Computed values

## an O vacancy with added 2 H near the interface of amorphous Al2O3 on β-Ga2O3(-201), 0.7 Å into the amorphous Al2O3 from interface 2
HSE06 results
remark: one site in one model; a lower structure may be missing; not checked against measurements
Eb relative to 2 free H atoms (positive if bound), at fixed charge q = +2: 4.73 eV